First-principles data

compound & symmetry & case & method & remark & workfunction [eV] \\
\hline
CoPtSe$_{4}$ & - & neutral cobalt vacancy defect in a sheet, 36-atom supercell & DFT-HSE06 & - & 5.92 \\
(100) VPtGa surface & I4mm & 9.7 Å thick film & v2-sregTM & - & 4.36 \\
(11$\bar{2}$0) TiV$_{2}$NiSi$_{2}$ surface & R$\bar{3}$m & 5.5 Å thick film & DFT-PBEsol & - & 4.21 \\
(100) Gd$_{2}$Au$_{2}$Sn surface & P4/mbm & 3.9 Å thick film & DFT-r2SCAN & - & 3.84 \\
(0001) Ti$_{4}$Ir$_{2}$Co surface & R$\bar{3}$m & 13.8 Å thick film & BEEF-vdW & - & 3.18 \\
Ag$_{2}$RhBr$_{6}$ & P$\bar{3}$1m & free-standing 2D crystal, 2 layers thick & DFT (LDA) & doubtful & 6.29 \\
(110) Ru$_{4}$RhPt$_{3}$ surface & P4mm & 3.8 Å thick film & DFT-HSE06 & - & 5.30 \\
RhAu3Cu4 & C2/m & (100) surface, 4.0 Å film & DFT-r2SCAN & - & 5.05 \\
(11$\bar{2}$0) YPd$_{2}$ZnGa$_{2}$ surface & P$\bar{3}$m1 & 8.5 Å thick film & HISS & - & 4.34 \\
(11$\bar{2}$0) Au$_{3}$Cu surface & R$\bar{3}$m & 4.3 Å thick film & DFT-HSE06 & doubtful & 4.98 \\
(101) Mg$_{4}$YPt$_{5}$ surface & P4/mmm & 9.8 Å thick film & DFT-r2SCAN & - & 3.83 \\
(100) Nb$_{2}$TiMoC$_{4}$ surface & I$\bar{4}$m2 & 4.4 Å thick film & r2SCAN+D3(BJ)-ATM & doubtful & 3.40 \\